Crystal & Space group & Case & Method & Remark & Result \\
\hline
wurtzite gallium(III) nitride & P6$_3$mc, no. 186 & complex of aluminum incorporated on the gallium sublattice and hydrogen in an interstitial position (Al$_{\mathrm{Ga}}$–H$_{\mathrm{i}}$), defect charge +1, Cs point symmetry & HSE06 at r2SCAN's lattice & - & H–N bond length at the defect 1.007 Å; interatomic distance d_Al–N from the defect Al, averaged over 4 adjacent N atoms 1.888 Å \\
beta-silicon nitride & - & hydrogen in an interstitial position (H$_{\mathrm{i}}$), q = +1, point group C3 & PBEsol at r2SCAN's lattice & - & H–N bond length at the defect 1.113 Å; H···N distance from the defect H atom to the nearest acceptor it points toward 1.569 Å \\
wurtzite aluminum nitride & - & complex of gallium incorporated on the aluminum sublattice and hydrogen in an interstitial position (Ga$_{\mathrm{Al}}$–H$_{\mathrm{i}}$), defect charge +1, Cs point symmetry & HSE06 at r2SCAN's lattice & the structure may be metastable in r2SCAN & H–N bond length at the defect 1.007 Å; H···N distance from the defect H atom to the nearest acceptor it points toward 2.512 Å \\